Calculated properties

crystal, symmetry, system, measured, functional, remark, ionization potential [eV]
BiAgCa, P6_3mc, "(10-10) face, d_slab = 4.2 Å", -, HSEsol, -, 4.29
MgCaGe, P4/nmm, "(100) face, d_slab = 13.1 Å", -, r²SCAN+rVV10, -, 3.40
Ag3KTe2, C2/m, "(110) face, d_slab = 8.6 Å", -, DFT-HSE06, -, 4.45
AlGa2B2As5, Cm, "(010) face, d_slab = 3.7 Å", -, DFT (LDA), -, 5.63
OsCs2O2Cl4, I4/mmm, "(100) face, d_slab = 7.2 Å", -, DFT-r2SCAN, -, 6.17
NiAgRb2F6, Fm-3m, "(110) face, d_slab = 5.9 Å", -, DFT-PBEsol, -, 5.82
Pt2Hf2S3Se5, Cm, "nanosheet, thickness of 2 layers", -, rVV10, doubtful, 5.56
Pb3SSeTe, C2/m, "(100) face, d_slab = 13.0 Å", -, DFT (LDA), -, 4.50
LuTlS2, R-3m, "(11-20) surface, 5.8 Å film", -, DFT-PBEsol, -, 4.30
GaTlSe2, I4/mcm, "(100) face, d_slab = 15.9 Å", -, DFT-HSE06, -, 6.25
V2Al2O7, C2/c, "(001) face, d_slab = 9.7 Å", -, r²SCAN+D3(BJ)-ATM, -, 5.54
CuInS2, Pna21, "(010) surface, 15.5 Å film", CuInS2 (I-42d): ionisation energy 5.05 eV, OFR2, -, 4.97
Ca2BiF, P21/c, "(001) surface, 3.4 Å film", -, DFT-HSE06, -, 3.92
PtZrSSe3, Pm, "nanosheet, thickness of 3 layers", -, DFT (LDA), doubtful, 5.43
MgPb2S2Se, P3m1, "(11-20) surface, 6.1 Å film", -, HSE03, -, 4.94
CrCl3, -, nanosheet, -, DFT-r2SCAN, -, 7.45
TaTiScO6, P4_2nm, "(100) face, d_slab = 9.4 Å", -, LDA+U, -, 7.72
Mg2STe, R3m, "(11-20) surface, 8.5 Å film", -, mTASK, -, 6.03
BaGaGeH, P3m1, "(11-20) surface, 6.5 Å film", -, DFT-r2SCAN, -, 3.69
gamma-TaNO, -, "(001) face, d_slab = 12.8 Å", -, PBE0@PBE, -, 7.21
HgAg2GeSSe3, Cm, "(010) face, d_slab = 4.1 Å", -, HISS, -, 6.75
SnPb4SSe4, I4/m, "(110) face, d_slab = 13.5 Å", -, DFT-HSE06, -, 4.67
CsBH4, F-43m, "(001) face, d_slab = 3.6 Å", -, HLE17, -, 7.92
ordered Hg0.75Zn0.25Te, R3m, "(11-20) face, d_slab = 6.8 Å", -, HISS, -, 5.64
ordered Hf0.25Zr0.75Se2, R-3m, "nanosheet, thickness of 2 layers", -, r²SCAN+D3(BJ), -, 5.93
YbCuSb, P63mc, "(11-20) surface, 8.9 Å film", -, DFT-PBEsol, 4f levels left out, 3.54
ordered Sb2Se1.5Te1.5, -, nanosheet, -, WC, doubtful, 5.23
Li2FrAs, Pmmn, "(010) face, d_slab = 7.0 Å", -, DFT-r2SCAN, -, 2.77
ZnCu2Sr2O2Se2, I4/mmm, "(100) face, d_slab = 6.0 Å", -, DFT (LDA), -, 3.50
BaI4, P-1, "(100) face, d_slab = 5.7 Å", -, r²SCAN+D3(BJ)-ATM, -, 6.56
SnZnCu2SeTe3, Cm, "(010) face, d_slab = 12.7 Å", -, DFT-PBEsol, -, 4.72
Zn2Cd2MgSe5, R3m, "(11-20) face, d_slab = 4.1 Å", -, BLYP, -, 5.71